We ran HSE12 on A15 V$_3$Au ((111)-plane biaxial strain: +1.5%) and found that its D(E) averaged from about 0.2 eV below to about 0.2 eV above E$_F$ is 0.391 states/eV per atom.
We ran rev-vdW-DF2 on Ge$_2$TeSe$_6$ [C2/m, no. 12] ((010)-plane biaxial strain: -0.8%) and found that its D(E) averaged from about 0.2 eV below to about 0.2 eV above E$_F$ is 0.241 states/eV per atom, its energy difference ΔE with respect to the unstrained lattice is 0.740 meV per atom and its direction-averaged in-plane stress σ$_{ip}$ (positive for tension) is -0.542 GPa.
When ordered Na$_{0.5}$Li$_{0.5}$RuSe$_3$ [C2, no. 5] is calculated with revTPSS, the D(E) averaged from about 0.2 eV below to about 0.2 eV above E$_F$ is 0.253 states/eV per atom.
When VMnFeAl [F-43m, no. 216] is calculated with WC, the D(E) averaged from about 0.2 eV below to about 0.2 eV above E$_F$ is 0.719 states/eV per atom, the Fermi velocity averaged over the Fermi surface is 2.106 10⁵ m/s, the DOS spin polarization near E$_F$ is -80.24 % and the largest on-site spin moment is 0.784 Bohr magnetons.